{"compound": "wolframite nickel tungstate", "system": "+1.5% biaxial strain parallel to (001), zero out-of-plane strain", "method": "PBE", "magnetic moment [Bohr magnetons per atom]": 0.33}